DFT results

compound  symmetry  theory  total magnetic moment per atom [μB per atom]
ZnSn<sub>2</sub>Te  R3m  DFT-HSE06  0.00
MgGa<sub>2</sub>GeN<sub>4</sub>  I-42m  r2SCAN+rVV10  0.00
cubic barium difluoride  Fm-3m  DFT-r2SCAN  0.00
Cs<sub>8</sub>AuTl<sub>3</sub>In<sub>8</sub>  R-3c  DFT-r2SCAN  0.00
NaBaMgGeN3  #12  DFT-r2SCAN  0.00
ZnAlON  Pmc21  DFT-r2SCAN  0.00
B<sub>2</sub>P<sub>2</sub>H<sub>7</sub>F<sub>3</sub>  P1  r2SCAN+rVV10  0.00
K3In3Ge12Si8  Pm-3n  DFT-r2SCAN  0.00
CdSnAsP  I212121  r2SCAN+rVV10  0.00
Ag2MgSiTe4  I-4  r2SCAN+rVV10  0.00
ordered CdSn<sub>0.25</sub>Ge<sub>0.5</sub>Si<sub>0.25</sub>As<sub>2</sub>  P1  r2SCAN+rVV10  0.00
Ba4Bi2ScTaO12  P2/m  DFT-r2SCAN  0.00
LiPb<sub>2</sub>  P-3m1  DFT-r2SCAN  0.00
Sc<sub>2</sub>TaC<sub>3</sub>  Immm  DFT-r2SCAN  0.00
K<sub>2</sub>HfWO<sub>6</sub>  Fm-3m  r2SCAN+rVV10  0.00
Be<sub>6</sub>Ge<sub>2</sub>SiO<sub>12</sub>  P-1  DFT-r2SCAN  0.00